DFT results

KBaAs (331) (No. 216) by r2SCAN+rVV10 (remark: may be polar) => surface energy 0.46 J/m2
NaCl-type ThN (100) by DFT-PBE => surface energy 1.15 J/m2
SrGaGeH (01$\bar{1}$1) (No. 156) by r2SCAN+rVV10 (remark: may be polar) => surface energy 1.12 J/m2
ZrTiAs (100) (No. 129) by DFT-PBE => surface energy 1.80 J/m2
Ca3Si4 (P-4m2), (001) surface by DFT (r2SCAN) => surface energy 0.54 J/m2
ordered Hf$_{0.5}$Zr$_{0.5}$O (110) (No. 8) by DFT (r2SCAN) => surface energy 1.65 J/m2
Nd4HfTi3O14 (R-3m), (21-31) surface by DFT (r2SCAN) => surface energy 1.19 J/m2
ZrNiSi (Pnma), (201) surface, no spin by DFT (r2SCAN) => surface energy 2.33 J/m2